Formula  Space group  Case  Theory  Remark  Result
HgAg₂GeS₄  I-4  -  DFT (r2SCAN)  -  electron effective mass 0.12 m_e
In₂ScNaCl₆  R3  magnesium substituting for indium (MgIn) (site 2 of 2), 1 of 8 replaced  DFT (PBEsol)  -  net spin moment of the cell 0.999 μB; largest spin moment on one atom 0.182 μB
Bi₂TiHf₃P₂  P3m1  (11-20) facet, d_slab = 9.4 Å  hybrid DFT (HSE06)  doubtful: it includes the strain energy of another functional's geometry  surface energy 1.51 J/m2
CuBa₂O₃  Immm  scandium substituting for copper (ScCu), 1 of 5 replaced  r2SCAN-L  doubtful: it includes the strain energy of another functional's geometry  substitution energy -4.31 eV
CuNiCo₂  I-4m2  -  OFR2  -  density of states within about 0.2 eV of the Fermi level 1.002 states/eV per atom; mean Fermi velocity 2.677 10⁵ m/s; spin polarisation near the Fermi level -68.91 %; largest spin moment on one atom 1.800 μB
Sn₄AuIr  P4/mmm  -  DFT (PBEsol)  -  density of states within about 0.2 eV of the Fermi level 0.378 states/eV per atom
AlTi₇  Fm-3m  silicon substituting for aluminum (SiAl), 1 of 4 replaced  optPBE-vdW  doubtful: it includes the strain energy of another functional's geometry  substitution energy -0.64 eV
ordered Ta₂Ge₀.₅Si₀.₅  P4/mcc  (1 0 1) facet, d_slab = 3.9 Å  DFT (PBEsol)  -  density of states within about 0.2 eV of the Fermi level 0.837 states/eV per atom
MnTiTe₄  P-3m1  niobium substituting for titanium (NbTi), 1 of 4 replaced  rVV10  doubtful  net spin moment of the cell 10.9 μB
NbTa₁₀  -  (001)-oriented slab, thickness ≈ 7 Å, indexed as {510} in the underlying cubic cell, Ti substituted for the outermost Ta  DFT (r2SCAN)  -  density of states within about 0.2 eV of the Fermi level 1.161 states/eV per atom
D019 SnTi₃  -  -  DFT-LDA  -  density of states within about 0.4 eV of the Fermi level 1.192 states/eV per atom
RuCuBr₆  C2/m  2D slab, number of layers: 2  rVV10  -  density of states within about 0.2 eV of the Fermi level 0.422 states/eV per atom; spin polarisation near the Fermi level -30.59 %; largest spin moment on one atom 1.228 μB